We ran rev-vdW-DF2 + harmonic transition-state theory on inward diffusion of O at the Si-terminated C54-TiSi2(111) surface (axes a < b < c, the most weakly bound atom of an adsorbed layer of 10.3 O atoms/nm² (7 per cell), with the others left on the surface, from its most stable site up to 2.15 Å deep to that 2.15 to 4.3 Å deep) (remark: not checked against measurements; the clean surface is partly reconstructed; metastable, as a structure with another adatom moved lies lower; rough, as the saddle is mainly a motion of other atoms) and found that its rate constant at 200 °C expressed as log₁₀(k/s⁻¹) is -7.1, its rate constant at 300 °C expressed as log₁₀(k/s⁻¹) is -3.6 and its rate constant at 400 °C expressed as log₁₀(k/s⁻¹) is -1.2. When the reaction SiClI2* → SiClI* + I* on Si-terminated ZrSi2(021) (axes c < a < b) is calculated with harmonic transition-state theory on rev-vdW-DF2 (remark: this method missed its lab check on barriers), the log10(kf/s⁻¹) at 200 °C is 10.0, the log10(kf/s⁻¹) at 300 °C is 10.5, the log10(kf/s⁻¹) at 400 °C is 10.8 and the log10 kb (s⁻¹ per site, unit coverages) at 300 °C is 2.2. When the reactant complex of the gas-phase reaction Hf(CH3O)(MeCp)2(CH3) + C6H5OH → Hf(OC6H5)(CH3O)(MeCp)(CH3) + MeCpH (singlet; second reactant: a molecular model of a phenolic hydroxyl; surface modeled: an oxidised carbon mask, or a resist; MeCpH: 1-methylcyclopentadiene) is calculated with ωB97M-V//ωB97X-D3(BJ) (remark: not checked against measurements), the enthalpy at 298 K with respect to the infinitely separated reactants is -42.2 kJ mol⁻¹. When the reaction HCN* → CH* + N* on Al/Co-terminated CoAl(110) is calculated with optB88-vdW//rev-vdW-DF2 (remark: not checked against measurements), the reaction energy at infinite separation of the adsorbed species is 0.02 eV. We ran PBEsol on tantalum metal(110) surface (space group #229) (reconstruction not included) (remark: not checked against measurements) and found that its γ_surf is 2.59 J m-2. When Ta (Im-3m) is measured, the mean surface energy is 2.5 J/m² (at the melting point). We ran optB88-vdW//rev-vdW-DF2 on CH3CCH3 adsorbed on Co/Si-terminated CoSi(100) (remark: the same calculation in rev-vdW-DF2 missed its lab check) and found that its formation energy relative to CH4(g) and H2(g) is 1.86 eV. When the gas-phase dissociation Pt(allyl)2⁻ (rearranged) → Pt(allyl) + allyl⁻ is calculated with ωB97M-V//ωB97X-D3(BJ) (remark: not checked against measurements; the ion is at best metastable), the dissociation energy (T = 0 K) is 3.31 eV. We ran DD-r2SCAN on Si substituting for Hf (SiHf) in monoclinic hafnium dioxide (space group #14) (net magnetization 0 μB (q = 0), 1 μB (q = -1), metastable geometry for q = 0) (remark: the host also self-traps holes; such values missed their lab check) and found that its vertical emission energy for recombination of a valence band hole with the defect in charge state -1 is 2.87 eV.